Computed values

At the r2SCAN meta-GGA level, C15 TaBe2 shows a field gradient Vzz (Ta) of 0.00 ×10²¹ V/m², a field gradient Vzz (Be) of 0.39 ×10²¹ V/m², a field gradient's asymmetry (Be) of 0.00, a quadrupole coupling size (Be) of 0.503 MHz and a highest NQR line (Be) of 0.251 MHz. According to r2SCAN meta-GGA, LaAgAs in P6_3/mmc has a field gradient Vzz (As) of -8.43 ×10²¹ V/m², a field gradient's asymmetry (As) of 0.00, a quadrupole coupling size (As) of 63.4 MHz and a highest NQR line (As) of 31.7 MHz. According to r2SCAN+rVV10, C20H16Cl2N2O4Zn2 in P-1 has a field gradient Vzz (N) of -5.67 ×10²¹ V/m², a field gradient's asymmetry (N) of 0.02, a quadrupole coupling size (N) of 2.80 MHz, a highest NQR line (N) of 2.12 MHz, a field gradient Vzz (Zn) of 4.01 ×10²¹ V/m² and a field gradient's asymmetry (Zn) of 0.28. At the r2SCAN meta-GGA level, BaRuInGa2 in P4/mmm shows a field gradient Vzz (Ga) of -20.1 ×10²¹ V/m², a field gradient's asymmetry (Ga) of 0.07, a quadrupole coupling size (Ga) of 83.2 MHz and a highest NQR line (Ga) of 41.6 MHz. According to r2SCAN meta-GGA, V6FeNi in Pm-3 has a field gradient Vzz (V) of 3.91 ×10²¹ V/m², a field gradient's asymmetry (V) of 0.51, a quadrupole coupling size (V) of 4.92 MHz, a highest NQR line (V) of 1.03 MHz, a field gradient Vzz (Fe) of 0.00 ×10²¹ V/m² and a field gradient Vzz (Ni) of 0.00 ×10²¹ V/m². According to r2SCAN meta-GGA, Na2PdSiP2 in Ibam has a field gradient Vzz (Na) of 1.10 ×10²¹ V/m², a field gradient's asymmetry (Na) of 0.42, a quadrupole coupling size (Na) of 2.75 MHz, a highest NQR line (Na) of 1.42 MHz, a field gradient Vzz (Si) of 0.66 ×10²¹ V/m² and a field gradient's asymmetry (Si) of 0.22. According to r2SCAN meta-GGA, HfBeSi in P6_3/mmc has a field gradient Vzz (Hf) of -3.59 ×10²¹ V/m², a field gradient's asymmetry (Hf) of 0.00, a quadrupole coupling size (Hf) of 292 MHz, a highest NQR line (Hf) of 62.6 MHz, a field gradient Vzz (Be) of -0.06 ×10²¹ V/m² and a field gradient's asymmetry (Be) of 0.00. At the r2SCAN+U level, InAlVF6 in P312 shows a field gradient Vzz (In) of -2.93 ×10²¹ V/m², a field gradient's asymmetry (In) of 0.00, a quadrupole coupling size (In) of 54.7 MHz, a highest NQR line (In) of 9.12 MHz, a field gradient Vzz (Al) of 0.31 ×10²¹ V/m² and a field gradient's asymmetry (Al) of 0.00. According to r2SCAN+rVV10, C3H16F7N in P6_3 has a field gradient Vzz (C) of 4.07 ×10²¹ V/m², a field gradient's asymmetry (C) of 0.02, a field gradient Vzz (N) of -1.96 ×10²¹ V/m², a field gradient's asymmetry (N) of 0.00, a quadrupole coupling size (N) of 0.970 MHz and a highest NQR line (N) of 0.728 MHz. At the r2SCAN meta-GGA level, SrCaGa2Sn2 in P6_3/mmc shows a field gradient Vzz (Sr) of 2.47 ×10²¹ V/m², a field gradient's asymmetry (Sr) of 0.00, a quadrupole coupling size (Sr) of 18.2 MHz, a highest NQR line (Sr) of 3.04 MHz, a field gradient Vzz (Ca) of 0.72 ×10²¹ V/m² and a field gradient's asymmetry (Ca) of 0.00. According to r2SCAN meta-GGA, Y6ZnAl5 in Cmmm has a field gradient Vzz (Zn) of 0.19 ×10²¹ V/m², a field gradient's asymmetry (Zn) of 0.27, a quadrupole coupling size (Zn) of 0.575 MHz and a highest NQR line (Zn) of 0.170 MHz. According to r2SCAN meta-GGA, Y2Zn16Al in R3m has a field gradient Vzz (Al) of -2.16 ×10²¹ V/m², a field gradient's asymmetry (Al) of 0.00, a quadrupole coupling size (Al) of 7.67 MHz and a highest NQR line (Al) of 2.30 MHz. According to r2SCAN meta-GGA, NpC in R-3m has a field gradient Vzz (C) of -0.49 ×10²¹ V/m² and a field gradient's asymmetry (C) of 0.00. At the r2SCAN+rVV10 level, Ti2Te3 in R-3c shows a field gradient Vzz (Ti) of -2.42 ×10²¹ V/m², a field gradient's asymmetry (Ti) of 0.00, a quadrupole coupling size (Ti) of 14.5 MHz, a highest NQR line (Ti) of 3.10 MHz, a field gradient Vzz (Te) of -4.40 ×10²¹ V/m² and a field gradient's asymmetry (Te) of 0.07. At the r2SCAN meta-GGA level, Mg2AuAl in P6_3/mmc shows a field gradient Vzz (Mg) of -0.43 ×10²¹ V/m², a field gradient's asymmetry (Mg) of 0.00, a quadrupole coupling size (Mg) of 2.08 MHz, a highest NQR line (Mg) of 0.625 MHz, a field gradient Vzz (Al) of 4.65 ×10²¹ V/m² and a field gradient's asymmetry (Al) of 0.00. At the r2SCAN+rVV10 level, Cs7NbIn3As5 in P-1 shows a field gradient Vzz (Nb) of -2.16 ×10²¹ V/m², a field gradient's asymmetry (Nb) of 0.15, a quadrupole coupling size (Nb) of 16.7 MHz and a highest NQR line (Nb) of 2.79 MHz. According to r2SCAN meta-GGA, Ca2MnSe3 in Pnma has a field gradient Vzz (Mn) of -1.12 ×10²¹ V/m², a field gradient's asymmetry (Mn) of 0.19, a quadrupole coupling size (Mn) of 8.94 MHz and a highest NQR line (Mn) of 2.66 MHz. At the r2SCAN+U level, Gd2MgCrO6 in P-1 shows a field gradient Vzz (Gd) of -16.2 ×10²¹ V/m², a field gradient's asymmetry (Gd) of 0.52, a quadrupole coupling size (Gd) of 499 MHz, a highest NQR line (Gd) of 260 MHz, a field gradient Vzz (Mg) of 0.71 ×10²¹ V/m² and a field gradient's asymmetry (Mg) of 0.87. According to r2SCAN+rVV10, AgMgBr3 in P-31m has a field gradient Vzz (Ag) of 15.9 ×10²¹ V/m², a field gradient's asymmetry (Ag) of 0.00, a field gradient Vzz (Mg) of 0.033 ×10²¹ V/m², a field gradient's asymmetry (Mg) of 0.00, a quadrupole coupling size (Mg) of 0.159 MHz and a highest NQR line (Mg) of 0.048 MHz. According to r2SCAN meta-GGA, Ca2GaNbO6 in C2/m has a field gradient Vzz (Ca) of -2.50 ×10²¹ V/m², a field gradient's asymmetry (Ca) of 0.44, a quadrupole coupling size (Ca) of 2.46 MHz, a highest NQR line (Ca) of 0.518 MHz, a field gradient Vzz (Ga) of 0.99 ×10²¹ V/m² and a field gradient's asymmetry (Ga) of 0.92. At the r2SCAN meta-GGA level, RhTaO4 in P2/c shows a field gradient Vzz (Rh) of 1.25 ×10²¹ V/m², a field gradient's asymmetry (Rh) of 0.52, a field gradient Vzz (Ta) of 11.1 ×10²¹ V/m², a field gradient's asymmetry (Ta) of 0.74, a quadrupole coupling size (Ta) of 850 MHz and a highest NQR line (Ta) of 172 MHz. According to r2SCAN+rVV10, PtVSe4 in Cm has a field gradient Vzz (V) of 3.70 ×10²¹ V/m², a field gradient's asymmetry (V) of 0.26, a quadrupole coupling size (V) of 4.65 MHz and a highest NQR line (V) of 0.989 MHz. According to r2SCAN+U, Ba2MnHfO6 in Fm-3m has a field gradient Vzz (O) of 7.36 ×10²¹ V/m², a field gradient's asymmetry (O) of 0.00, a quadrupole coupling size (O) of 4.56 MHz and a highest NQR line (O) of 1.37 MHz. At the r2SCAN meta-GGA level, Fe2RuZnN in P4/mmm shows a field gradient Vzz (Zn) of 3.94 ×10²¹ V/m², a field gradient's asymmetry (Zn) of 0.00, a quadrupole coupling size (Zn) of 11.6 MHz, a highest NQR line (Zn) of 3.49 MHz, a field gradient Vzz (N) of 0.47 ×10²¹ V/m² and a field gradient's asymmetry (N) of 0.00.